First-principles data

| compound | system | method | remark | initial-state chemical shift of the O 1s binding energy from its mean in the defect-free film [eV] | ΔE_B(O 1s, initial state) with respect to the same site in the defect-free cell [eV] |
|---|---|---|---|---|---|
| amorphous In-Ga oxide (In:Ga = 2:1) | O atom (bonded to 2 In and 1 Ga; 3.98 Å from the defect) at an O vacancy holding one H (charge +1; as H on metal; the missing O was bonded to 4 In; nearest metals In at 2.2 Å, In at 2.2 Å, In at 2.4 Å, In at 2.6 Å and In at 3.6 Å) | r2SCAN meta-GGA | not checked against measurements; a learned potential made the glass; without the cell's charged background, about 0.2 eV higher per unit of positive charge; with the core hole its sign may differ | -0.51 | 0.07 |
| amorphous In-Zn oxide (In:Zn = 2:1) | O atom (bonded to 2 In and 1 Zn; to 2 In and 2 Zn without the defect; 2.56 Å from the defect) at an O vacancy (charge +2; the missing O was bonded to 2 In and 1 Zn; nearest metals In at 2.1 Å, Zn at 2.4 Å, In at 3.0 Å, Zn at 3.0 Å and In at 3.2 Å) | r2SCAN meta-GGA | not checked against measurements; a learned potential made the glass; includes a lasting rearrangement of the glass; without the cell's charged background, about 0.2 eV higher per unit of positive charge; with the core hole its sign may differ | 0.12 | -0.30 |
| a-Ga₂O₃ | O atom (bonded to 3 Ga; 2.30 Å from the defect) at interstitial H (charge -1; as H on metal; nearest metals Ga at 1.6 Å, Ga at 2.0 Å, Ga at 2.7 Å, Ga at 2.9 Å and Ga at 2.9 Å) | r2SCAN meta-GGA | not checked against measurements; a learned potential made the glass; usually not the lowest form at this charge; without the cell's charged background, about 0.2 eV higher per unit of positive charge; with the core hole its sign may differ | -0.43 | -0.45 |
| a-InGaZnO (In:Ga:Zn = 2:1:3) | O atom (bonded to 2 In and 2 Zn; 3.27 Å from the defect) at an O vacancy holding two H (charge +2; as one H on metal and a hydroxyl; the missing O was bonded to 1 Ga and 3 Zn; nearest metals Zn at 1.9 Å, Zn at 2.0 Å, Zn at 2.3 Å, Ga at 3.1 Å and Zn at 3.4 Å) | r2SCAN meta-GGA | not checked against measurements; a learned potential made the glass; without the cell's charged background, about 0.2 eV higher per unit of positive charge; with the core hole its sign may differ | 0.65 | 0.56 |